DFT results

Compound; Symmetry; System; Method; Remark; Result
gas-phase protolysis Sc(MeCp)3 + HI → Sc(MeCp)2I + MeCpH; -; MeCpH: 1-methylcyclopentadiene; transition-state theory with Eckart tunneling on r2SCAN-D4//ωB97X-D3(BJ); the same calculation in ωB97M-V missed its lab check on rates; "log₁₀ of the rate coefficient in cm³ molecule⁻¹ s⁻¹ at 100 °C in the high-pressure limit -13.2; log₁₀ of the rate coefficient in cm³ molecule⁻¹ s⁻¹ at 200 °C in the high-pressure limit -13.4; log₁₀ of the rate coefficient in cm³ molecule⁻¹ s⁻¹ at 300 °C in the high-pressure limit -13.4; log₁₀ of the rate coefficient in cm³ molecule⁻¹ s⁻¹ at 400 °C in the high-pressure limit -13.5"
oxidative addition of CH4 to Ru(cod)(CO)2 in the gas phase, giving RuH(CH3)(cod)(CO)2; -; cod: 1,5-cyclooctadiene; transition-state theory with Eckart tunneling on PBE0-D3(BJ)//ωB97X-D3(BJ); "the same calculation in ωB97M-V missed its lab check on rates; may be far slower at low pressure"; "log₁₀ of the rate coefficient in cm³ molecule⁻¹ s⁻¹ at 100 °C in the high-pressure limit -22.5; log₁₀ of the rate coefficient in cm³ molecule⁻¹ s⁻¹ at 200 °C in the high-pressure limit -20.6; log₁₀ of the rate coefficient in cm³ molecule⁻¹ s⁻¹ at 300 °C in the high-pressure limit -19.4; log₁₀ of the rate coefficient in cm³ molecule⁻¹ s⁻¹ at 400 °C in the high-pressure limit -18.4"
silicon carbodiimide nitride; Aea2, orthorhombic; substitutional Be on the Si site; r2SCAN with HSE06 band edges; a further charge may be stable; "max. stable charge state q 0.00 e; lowest stable net charge -2 e"
HfZrO4; Pc; C on O's site next to Y on Zr's site, polar orthorhombic phase, Hf and Zr in alternate (001) planes, charge -1, on the O site with 2 Hf at 2.13 to 2.25 Å and 2 Zr at 2.13 to 2.26 Å, atom: C with 1 O at 1.59 Å, 2 Hf at 2.11 to 2.32 Å, 1 Zr at 2.12 Å and 1 Y at 2.45 Å, part of the defect; PBEsol ΔSCF on r2SCAN geometries; such values missed their lab check; ΔE_B(C 1s) relative to C_O (q = -2) 2.43 eV
In-Ga-Zn oxide (amorphous, 5:1:6 metal atomic ratio); -; "In atom (bonded to 5 O; 3.58 Å from the defect) at interstitial H (charge -1; as a hydroxyl; nearest metals Zn at 2.5 Å, Zn at 2.6 Å, Ga at 2.6 Å, Zn at 2.7 Å and Zn at 3.0 Å)"; r²SCAN; "not checked against measurements; a learned potential made the glass; it may ionize in a larger cell; metals trap two of the electrons, and in HSE06 such forms are almost never as stable as charge +1; includes a lasting rearrangement of the glass; without the cell's charged background, about 0.2 eV higher per unit of positive charge; with the core hole its sign may differ"; "In 1s binding energy shift in the initial-state approximation, relative to the In mean in the pristine film -0.59 eV; change in the atom's initial-state In 1s binding energy on introducing the defect -0.08 eV"
In-Ga-Zn oxide (amorphous, 2:1:3 metal atomic ratio); -; "Zn atom (bonded to 3 O; 3.77 Å from the defect) at an O vacancy holding two H (charge +2; as one H on metal and a hydroxyl; the missing O was bonded to 3 In and 1 Zn; nearest metals In at 2.1 Å, In at 2.1 Å, Zn at 2.5 Å, In at 2.6 Å and Zn at 3.2 Å)"; r²SCAN; "such values missed their lab check; a learned potential made the glass"; "⁶⁷Zn quadrupole coupling C_Q (eQV_zz/h) 50.2 MHz; electric field gradient asymmetry parameter 0.71"
initially bare Cu(111), then modified (added H: 1.5 per nm²); -; recoil ejection of H from the surface, kick along the outward normal to the H atom, which has 3 H-Cu bonds to the surface and is outermost, 0.66 nm² cell at 0 K, one trajectory after a recoil of 2.719 eV; r2SCAN molecular dynamics; -; "out-of-plane kinetic energy of the hydrogen atom at 2.43 fs 2.20 eV; out-of-plane kinetic energy of the hydrogen atom at 5.37 fs 1.23 eV; out-of-plane kinetic energy of the hydrogen atom at 9.68 fs 0.47 eV; out-of-plane kinetic energy of the hydrogen atom at 15.17 fs 0.23 eV"
NH3-assisted hydrolysis of the Si–H bond in SiH3-H in aqueous solution; -; 3 further explicit waters, etchant at 1 mol/L, associative path; ωB97M-V/C-PCM//B3LYP-D4; "this method missed its lab check; rough, as its top isn't a saddle"; "ΔG‡ at 25 °C (maximum rise in G from the reactants or any prior minimum) 97.1 kJ/mol; base-10 logarithm of the per-bond Eyring rate in s⁻¹ at 25 °C and an etchant concentration of 1 mol L⁻¹ -4.2"
initially bare 4H-SiC(11-20) after adsorption of 0.9 S per nm²; -; removal of one surface atom as Si(g), 1.07 nm² cell; RPBE//r2SCAN+rVV10; "not checked against measurements; an upper bound"; energy of removal at the most favourable site found, using surface ligands where any are needed 6.80 eV
2×1-reconstructed Si(100) slab with both atoms of every dimer singly F-terminated; -; "N atom (in C2H6N; bonded to 2 C, and to Si of the surface) of reacted HfCp(NMe2)3 (split into C9H17FHfN2 (with F from the slab, with no bond to the surface) and C2H6N (on Si)), coverage 0.85 per nm²"; HSE06 ΔSCF on r2SCAN+rVV10 geometries; "not checked against measurements; other products may be lower"; core-level N 1s binding-energy shift relative to N bonded to 2 C and Hf in gaseous HfCp(NMe2)3, a mean over 3 such atoms 1.16 eV
Ru/Si-terminated CsCl-type RuSi(110) precovered with 15.4 F per nm², with SiH2 adsorbed; -; 0.97 nm² cell; RPBE//rev-vdW-DF2; "the same calculation in rev-vdW-DF2 missed its lab check on clean surfaces; the surface itself rearranges; the layer rearranges into a lower form than its reference; the search may have missed a lower arrangement of the layer; may include a further rebuilding of the surface; the layer is metastable"; "formation energy relative to SiH4(g) and H2(g) 0.87 eV; change in adsorbate binding energy from the clean surface (positive = weakened, negative = strengthened) 1.27 eV"
columbium carbide; Fm-3m, cubic; Pd dissolved, rich limits set by the pure elements or spontaneous vacancies, ignoring other compounds; r²SCAN; "not checked against measurements; this route is in doubt"; "equilibrium E_a for interstitial diffusion from the ground-state site, Nb-rich 6.52 eV; equilibrium E_a for interstitial diffusion from the ground-state site, C-rich 6.46 eV"
monoclinic zirconium(IV) oxide; -; F–Ga defect pair (F_O–Ga_Zr), in its lowest form at each charge; r²SCAN; not checked against measurements; "algebraically smallest eigenvalue of P_ij, the elastic dipole tensor, in the 0 charge state (positive if the crystal expands) -7.4 eV; median of the three elastic dipole tensor eigenvalues for the defect with charge 0 (positive when the crystal tends to expand) -2.3 eV; highest principal component of the elastic dipole tensor, P_max (charge state 0, positive for expansion of the host) 2.1 eV"
In-Ga-Zn oxide (amorphous, 1:3:2 metal atomic ratio); -; "O atom (bonded to 2 In and 1 Ga; 3.99 Å from the defect) at interstitial H (charge -1; as H on metal; nearest metals In at 1.9 Å, Ga at 1.9 Å, Zn at 2.0 Å, Ga at 3.1 Å and Ga at 3.3 Å)"; r²SCAN; "not checked against measurements; a learned potential made the glass; usually not the lowest form at this charge; without the cell's charged background, about 0.2 eV higher per unit of positive charge; with the core hole its sign may differ"; "O 1s binding energy shift in the initial-state approximation, relative to the O mean in the pristine film -0.09 eV; change in the atom's initial-state O 1s binding energy on introducing the defect -0.15 eV"
wurtzite zinc monoxide; P63mc, hexagonal; Cu–H defect pair (Cu_Zn–H_i), net spin 1 μB at charge +1 and 0 μB at charge 0; HSE06; such energies were too low in their lab check; "vertical photoionization energy for electron emission from charge state 0 1.81 eV; vertical emission energy for recombination of a valence band hole with the defect in charge state 0 0.74 eV"
dissociation of adsorbed SiH(CH3)3 to adsorbed Si(CH3)3 and H on Mo(110) with 2.3 preadsorbed acetylacetonate ligands per nm²; -; 1.75 nm² cell, acac: acetylacetonate; harmonic transition-state theory on optB88-vdW//rev-vdW-DF2; "the same calculation in rev-vdW-DF2 missed its lab check on clean surfaces' barriers; the layer has a lower arrangement that the search missed; may be too fast, as any rise to the separated fragments isn't counted"; "log10(k_1/s⁻¹), forward step, T = 200 °C 3.9; log10(k_1/s⁻¹), forward step, T = 300 °C 5.1; log10(k_1/s⁻¹), forward step, T = 400 °C 5.9; log10(reaction probability per collision from the gas) at 300 °C, site blocking by the layer ignored -5.8"
an adatom of F on free-standing monolayer MoS2 (2H) under 2% biaxial tension; -; -; HSE06; such sites, shapes and spins missed their lab check; "spin magnetic moment per supercell, charge state +1 0.0 μ_B; nearest-neighbour F–S distance in charge state +1 1.58 angstrom; perpendicular height of the F atom above the sheet's outermost atomic plane for q = +1 1.38 angstrom; Bader charge on F (q = +1) -0.68 e; spin magnetic moment per supercell, charge state 0 1 μ_B; nearest-neighbour F–S distance in charge state 0 1.77 angstrom"
1T-HfS2; P-3m1; Co on Hf's site; DD-RSH-CAM; -; "nearest-neighbour Co–S distance, charge state 0 2.45 angstrom; Co off-site displacement, q = 0 0.17 angstrom; nearest-neighbour Co–S distance, charge state -1 2.45 angstrom; Co off-site displacement, q = -1 0.00 angstrom; nearest-neighbour Co–S distance, charge state -2 2.56 angstrom; Co off-site displacement, q = -2 0.00 angstrom"
Al7BN8; Cm, monoclinic; substitutional Ru on the Al site, an ordered alloy, on the 4b site with 4 N neighbours at a mean 1.90 Å, with the pure elements as reservoirs; r2SCAN with HSE06 band edges; not checked against measurements; "defect formation energy E^f for a mid-gap Fermi level 6.13 eV; favoured charge state with the Fermi energy at the middle of the band gap 0.00 e"
single Pd_Ir defect on a site 4.6 Å under the stepped (211) surface of Ir; -; -; rev-vdW-DF2; -; "signed vertical distance of Pd above the clean slab's top atoms -4.59 angstrom; Pd displacement from the ideal lattice site 0.01 angstrom; shortest d(Pd–Ir) 2.73 angstrom; atoms-in-molecules (AIM) charge of palladium 0.02 e; largest shift in a host atom's position 0.03 angstrom"
amorphous In-Ga-Zn oxide (In:Ga:Zn = 3:2:1); -; "metal with a share of the trapped electrons at an O vacancy holding one H (charge -1; with two electrons trapped on metals)"; LAK ΔSCF on r2SCAN geometries; "not checked against measurements; a learned potential made the glass; most sites may ionize in a larger cell; some sites include a lasting rearrangement of the glass; most sites are probably less stable than at charge +1"; "1σ of the Ga 2p CLS (N = 18 sites with Ga as that atom) 0.30 eV; 1σ of the In 3d CLS (N = 39 sites with In as that atom) 0.30 eV"
hydrogen interstitial close to the amorphous HfO2/amorphous In2O3 interface; -; 2.1 Å into the amorphous HfO2 from interface 1, bonded to 1 O at charge +1, bonded to 2 Hf + 1 In at charge -1; HSE06; "one site in one model; shallow levels aren't counted"; stable defect charge from VBM to CBM of amorphous In2O3 1 e
SiOCN (amorphous, 11 at% H, model formula Si40O40N18C10H14); -; reaction Si-C + CH3OH → Si-OCH3 + H-C of one molecule with one Si-C bond, at one 1.98 Å bond picked for a low transition state and for a low product, with the attacked Si bonded to 2 O, 1 N and 1 C, and the leaving C to 2 H and 2 Si at angles of 97°, 109° and 140° to the bond; transition-state theory on r2SCAN+rVV10; "not checked against measurements; the glass is a bond-switching model; may be several orders of magnitude too high; no tunnelling or back reaction"; "intrinsic rate constant at 25 °C with the molecule in place at the bond (log10 of the value in s⁻¹) 12.7; decadic logarithm of the rate in s⁻¹, normalised per bond, with the dissolved molecules in equilibrium with 1 bar of gas at 25 °C -3.4"
strontium-doped monoclinic Hf0.5Zr0.5O2, S.G. P21/c, 3.12% cation-site doping, O-site vacancies 1.56% compensating and 1.56% uncompensated; -; stress-free, one quasi-random Zr16Hf15SrO62 cell; r²SCAN; not checked against measurements; "smallest of the three pseudocubic lattice parameters 5.138 angstrom; intermediate pseudo-cubic cell parameter 5.216 angstrom; longest cell edge in the pseudocubic setting 5.311 angstrom"